{"compound": "gas-phase reaction ScCl3 → ScCl2 + Cl", "method": "PBE0-D3(BJ)", "initial-state Sc-Cl bond length for the ligand that is lost [Å]": 2.269, "total Wiberg-Mayer bond order to the leaving ligand": 0.94, "relaxed force constant of the bond that breaks [N/m]": 221, "atoms-in-molecules (AIM) charge on the leaving ligand in the reactant [e]": -0.67, "electronic dissociation energy with fragments kept at their geometries in the reactant [kJ/mol]": 501}